[rev-vdW-DF2//r2SCAN+rVV10] a-Al2O3 with an OH site density of 7.2 sites/nm², reaction O-H* + HfCp(OMe)3 → O-Hf(C5H5)(OMe)2* + MeOH (HfCp(OMe)3 = (cyclopentadienyl)trimethoxohafnium), 1.11 nm² cell (remark: r2SCAN+rVV10 missed its lab check on barriers; a lower path may exist; one patch of a glass that a learned potential made; the slab has a lower form): activation barrier from the adsorbed state = 0.17 eV, E_TS relative to the separated reactants = -1.47 eV
[r2SCAN+rVV10] β-Si3N4(0001) with 6.0 Cl and 6.0 NH per nm², etch step (*N)2(*NH)SiCl + HF(g) → (*N)2(*NH)SiF + HCl(g) (HF replacing Cl), 1.50 nm² cell (remark: this method missed its lab check on barriers): activation energy from the adsorbed state = 1.63 eV, TS energy relative to isolated reactants = 1.43 eV, transition-state energy relative to the adsorbed products = 2.28 eV
[rev-vdW-DF2//r2SCAN+rVV10] (0001)-oriented GaN with an otherwise H-terminated surface and one Sc in place of the nearest top atom of the same kind that is not bound to the reacting site, reaction CH3* + H* → CH4(g) (recombinative desorption) at two neighbouring top atoms (Ga-CH3 and Ga-H), H on three top atoms in four, 1.05 nm² cell (remark: r2SCAN+rVV10 missed its lab check on barriers; the surface rearranged as it relaxed): energy barrier = 3.32 eV, barrier for the back reaction of the adsorbed products = 0.60 eV
[r2SCAN+rVV10] chlorine-terminated Ge(111) surface, reaction AsH3(g) + Cl* → AsH2* + HCl(g) (exchange with a surface group; the two bonds swap partners) at a surface Ge atom, 1.25 nm² cell (remark: not checked against measurements): activation energy from the adsorbed state = 1.49 eV, E_TS relative to separated reactants = 1.39 eV, barrier for the back reaction of the adsorbed products = 1.63 eV, ΔE‡_overall, largest rise from any state to a subsequent one, desorption step included = 1.49 eV